Calculated properties

Crystal	Symmetry	Functional	Result
Fe2Ce5B6	R-3m	r²SCAN-L	electronic DOS in a window of about ±0.4 eV centered on the Fermi energy 1.098 states/eV per atom
Fe2ScBa3O9	P-3m1	r2SCAN	electronic DOS in a window of about ±0.4 eV centered on the Fermi energy 0.185 states/eV per atom; largest single-site spin moment (m_max) 2.983 Bohr magnetons